| Formula | Symmetry | System | Theory | Remark | Result |
|---|---|---|---|---|---|
| N + Hg system (two neutral atoms in free space) | - | for the lowest-energy unrestricted determinant found | scalar-relativistic Hartree-Fock | unlike r2SCAN's | net number of unpaired electrons at 1.5 Å 3; net number of unpaired electrons at 1.6 Å 3 |
| gas-phase dissociative electron attachment e⁻ + Ru(allyl)I → RuI⁻ + allyl | - | - | ωB97M-V//ωB97X-D3(BJ) | not checked against measurements | thermochemical reaction threshold ΔE(0 K) 1.48 eV |
| amorphous silicon oxyfluoride (SiOF) whose F atomic fraction is 7% (represented by Si36F8O68) | - | one He atom, most stable location in one simulation box, center-to-nearest-atom distance in undisturbed glass: 3.16 Å, shortest contact: He···O 3.16 Å | r2SCAN on r2SCAN+rVV10 geometries | not checked against measurements; the glass is a bond-switching model | ΔE_sol (free gas → dissolved state, negative if exothermic) -0.01 eV |
| reaction Ni(EtCp)2* + O* → Ni(cyclo[C(CHCH3)CHCHCHCH])(EtCp)* + OH* on Ni(111) | - | - | harmonic transition-state theory on r2SCAN+rVV10//rev-vdW-DF2 | the same calculation in rev-vdW-DF2 missed its lab check on barriers; the barrier may be too low, as DFT didn't follow the whole path | log10(kf/s⁻¹) at 200 °C, per site at unit coverages 5.3; log10(kf/s⁻¹) at 300 °C, per site at unit coverages 6.6; log10(kf/s⁻¹) at 400 °C, per site at unit coverages 7.5 |
| clean W(110) surface | - | tetrakis(dimethylamido)hafnium adsorbed on a full inhibitor layer of ethanol (bound by EtOH → C2H5O* + ½ H2; 6.7 per nm²), slab cell with a surface area of 1.48 nm² | transition-state theory on optB88-vdW//r2SCAN+rVV10 | not checked against measurements; with estimated vibrations | log10 of the molecular desorption rate constant in s⁻¹ at 150 °C 9.4; log10 of the molecular desorption rate constant in s⁻¹ at 250 °C 11.3; log10 of the molecular desorption rate constant in s⁻¹ at 350 °C 12.5 |
| gaseous IrH⁺ | - | quartet, cation of: iridium monohydride | PBE0-D3(BJ)//ωB97X-D3(BJ) | the doublet is spin-contaminated, so the true gap may differ much | ΔE_elec (doublet − quartet) 0.44 eV |
| antipolar Pbca phase of HfO2 with 3.12% C substitution on the cation sublattice | - | fully relaxed, single Hf31CO64 SQS | DFT (r2SCAN) | not checked against measurements | energy difference from the polar Pca2_1 phase, E − E(Pca2_1) -12.0 meV per formula unit |
| amorphous InGaZnO4 (cooled at 270 K/ps) | - | Ga atom (neighbours O at 1.88, 1.88, 1.97 and 2.02 Å; H at 1.79 Å; nearest metal Zn at 2.94 Å; 1.53 Å from the defect) at an O vacancy holding one H (charge +1; as H on metal; the missing O was bonded to 2 In and 1 Ga; nearest metals Ga at 1.5 Å, In at 2.2 Å, In at 2.7 Å, Ga at 3.5 Å and Ga at 3.6 Å) | r2SCAN ΔSCF | not checked against measurements; a learned potential made the glass; without the cell's charged background, about 0.2 eV higher per unit of positive charge | Ga 2p chemical shift in binding energy, referenced to the average of all Ga sites in the defect-free film 0.29 eV |
| amorphous Al2O3 with 7.2 OH per nm² | - | surface Al atom (bonded to 5 O, and to Br of the adsorbate; 2.0 Å below the adsorbate-free surface's top heavy atom) beside intact adsorbed HfBr4, coverage 0.90 per nm² | r2SCAN ΔSCF on r2SCAN+rVV10 geometries | its lab check passed, but had no case like this; one small patch, and a learned potential made the glass; the surface is metastable, as it has a lower form; its calibration, in a metal, may not carry over; a bond of the surface opens | Al 2p3/2 XPS peak position on a binding-energy scale zeroed at the adsorbate-free surface's vacuum level and calibrated with one measured line 79.72 eV |
| P_N substitutional defect at the 180° DW on (10-10) in wz-AlN | - | IDB* (zigzag) domain wall, total defect charge q = 0, one per 93 Å² of wall area | LDA on r2SCAN+rVV10 geometries | not checked against measurements | defect–domain-wall binding energy (positive = attractive) 0.028 eV; magnitude of the energy change of the defect from one domain to the other 0.000 eV |
| TiO2 in the rutile structure with Sn occupying 1 of the Ti sites in 8 formula units | - | SG C2/m, σij = 0 | HSE06 on r2SCAN+rVV10 geometries | not checked against measurements | computed energy gap 3.53 eV |
| the gas-phase dissociation HfCl4(OMe2)⁺ → HfCl3(OMe2)⁺ + Cl | - | - | ωB97M-V//ωB97X-D3(BJ) | not checked against measurements | energy of dissociation at 0 K 0.88 eV |
| an extra In atom in amorphous Al2O3 | - | charge +2, mean over cells' lowest sites | DFT (r2SCAN) | this method missed its lab check; a learned potential made the glass | shortest interatomic distance from In 2.16 Å |
| solid Ni(C4H11NO)(acac)2 (C4H11NO has SMILES CN(C)CCO) | - | molecular crystal, SG P-1, 2 f.u./primitive cell | PBE0-D4//rev-vdW-DF2 | the same calculation in rev-vdW-DF2 missed its lab check on differences between like compounds; melting and decomposition are ignored; this method overstates metal-organics' vapor pressures, on average over tenfold | base-10 logarithm of the vapor pressure in Pa at 25 °C -4.3; base-10 logarithm of the vapor pressure in Pa at 125 °C 1.6; base-10 logarithm of the vapor pressure in Pa at 175 °C 3.6; base-10 logarithm of the vapor pressure in Pa at 225 °C 5.1; sublimation temperature T_sub at a vapour pressure of 1 mmHg 410 K |
| interstitial O in amorphous In-Ga oxide (In:Ga = 1:5) | - | charge 0, as a peroxide ion, with O bonded to Ga at 1.89 Å, In at 2.19 Å, and O bonded to Ga at 1.92 Å, Ga at 1.99 Å | DFT (r2SCAN) | a learned potential made the glass | d(O–O) 1.465 Å; harmonic frequency of the defect's highest localized mode with the host clamped 913 cm^-1; average Bader charge of those O atoms -0.71 e |
| non-resonant production of the fragment ion pair Ti⁻ + NH3⁺ by electron impact on gaseous Ti(NH3) | - | - | CCSD(T)//ωB97X-D3(BJ) | not checked against measurements | thermochemical reaction threshold ΔE(0 K) 10.86 eV |
| cation-anion co-doped Hf0.5Zr0.5O2 (Al on 12.5% of metal sites, F on 6.25% of anion sites) in the antipolar orthorhombic Pbca phase | - | fully relaxed, single Hf14Zr14Al4O60F4 SQS | r2SCAN+rVV10 | not checked against measurements | shortest pseudocubic lattice parameter 4.997 Å; middle pseudocubic lattice parameter 5.049 Å; largest pseudocubic lattice parameter 5.205 Å |
| dissociative electron ionisation of an isolated RuO2I2 molecule giving neutral RuO2I, I⁺ and 2 outgoing electrons | - | - | r2SCAN-D4//ωB97X-D3(BJ) | not checked against measurements; includes a large, rough spin-orbit shift | thermochemical reaction threshold ΔE(0 K) 12.09 eV |
| amorphous SiO2 surface with 4.1 OH groups per nm² | - | band of the antisymmetric C-H stretch of CH3 bonded to N (the higher in wavenumber of 2 such; 3 modes per cell) at the reacting site before the step O-H* + O-Hf(NEtMe)3* → (O)2Hf(NEtMe)2* + HNEtMe (earlier: Hf(NEtMe)4 binds at O-H and loses NEtMe as HNEtMe), A_cell = 1.5 nm² | r2SCAN+rVV10 | such values missed their lab check in r2SCAN+rVV10; one small patch, and a learned potential made the glass | lowest harmonic normal-mode frequency within the band 3068 cm^-1; harmonic frequency ω of the band's highest-frequency mode 3102 cm^-1; harmonic vibrational frequency for an electric field normal to the surface 3092 cm^-1; harmonic wavenumber for an electric field parallel to the surface 3086 cm^-1 |
| In in place of one Ta atom 1.3 Å below the Al-terminated Al3Ta(110) surface | - | In relaxes off the site | rev-vdW-DF2 | this method missed its lab check on pure metals | substitutional incorporation energy (In source: gaseous InH3 minus 3/2 H2, Ta sink: crystalline Ta) -0.68 eV; segregation energy relative to the equivalent site 4.0 Å below the surface (negative if this site is favored) -1.06 eV |
| bare, unpassivated NiSi(010) (space group No. 62, Pnma setting, b shortest) | - | C atom (in CH3; bonded to 3 H, and to Si of the surface) of reacted AlMe2Cl (split into CH3AlCl (on Ni and Si) and CH3 (on Si)), surface coverage 0.89 nm⁻² | r2SCAN ΔSCF on r2SCAN+rVV10 geometries | its lab check passed, but had no case like this; the thin slab distorts; the surface is metastable, as it has a lower form; other products may be lower | C 1s core-level binding energy (CLBE, Fermi-level reference, aligned to one measured peak) 283.51 eV |
| Ni2Si | Pnma | (110) top surface, current along [1-10], single crystal with fully diffuse surfaces | r2SCAN + a Boltzmann size-effect model | not checked against measurements; its bulk resistivity comes from a calculation that missed its lab check | thin-film resistivity at 295 K and 5 nm thickness 30.3 uOhm cm; thin-film resistivity at 295 K and 10 nm thickness 23.5 uOhm cm; thin-film resistivity at 295 K and 20 nm thickness 20.1 uOhm cm |
| Sn in place of one Si atom 4.4 Å below the Si-terminated C54-TiSi2(111) surface | - | axes a < b < c | rev-vdW-DF2 | this method missed its lab check on pure metals; the clean surface is partly reconstructed | substitution energy E_sub (Sn from solid α-Sn, Si to solid Si) 1.30 eV |
| substitutional Si on Al sites at the RuAl(110)/TaN(0001) interface (WC-type TaN, Ta-terminated) | - | most stable site, solute coverage 1 atom per 1.51 nm², 6:10 coincidence cell, 24.7° rotation, TaN strained 1.6% and -0.5% | DFT (r2SCAN) | an idealized interface, with no sites tried inside the TaN | shortest Si-Ru distance from the solute 2.32 Å; shortest Si-Ta distance from the solute 2.59 Å; shortest Si-Al distance from the solute 2.81 Å; q_Bader of the Si solute 0.42 e; volume of the Voronoi polyhedron around the Si solute 13.0 Å^3 |